Simulation summary

We ran rev-vdW-DF2 on r2SCAN+rVV10 geometries on one He atom in SiO2 glass (bottleneck geometry for a single cell: centre to nearest atom of the empty glass 2.12 Å, ring composition 7 Si and 7 O, shortest guest–glass separation He···O 2.35 Å) (remark: not checked against measurements; a learned potential made the glass) and found that its permeation barrier (highest point on the lowest-barrier path through the glass, relative to the free gas) is 0.24 eV and its migration barrier from the lowest-energy site to the highest saddle point on the most favorable path through the glass is 0.30 eV.